Simulation summary

HSE06-D3(BJ)//r2SCAN+rVV10 predicts that the etch step (*Si)3Si• + CF3I(g) → (*Si)3SiI + CF3(g) (the dangling bond taking I from CF3I) on H-terminated Si(111) (one H per surface Si atom) (periodic slab with a lateral area of 1.15 nm²) (remark: its k-points omit Γ, so the gap may be too wide) has a calculated Eg of the thin slab before reaction, surface states included of 1.49 eV, a pre-reaction highest occupied energy level of the slab with respect to vacuum of -5.30 eV, a position of the slab's lowest empty level prior to reaction, with the vacuum level set to zero of -3.80 eV, a calculated E_gap (thin slab, incl. surface states, TS) of 1.03 eV, a calculated Eg (thin slab with surface states, after the step, any gaseous product desorbed) of 1.85 eV and a position of the slab's highest occupied electronic level after the step and loss of any gaseous product (vacuum level set to zero) of -5.46 eV. HSE06-D3(BJ)//r2SCAN+rVV10 gives the etch step *Ga + *NH2 + HF(g) → *Ga-F + NH3(g) (HF turning NH2 into NH3) on GaN(10-10), with one NH2 on each top Ga and one H on each top N (0.99 nm² cell) (remark: the saddle covers only a later part of the step) a calculated E_gap (thin slab, incl. surface states, TS) of 3.56 eV.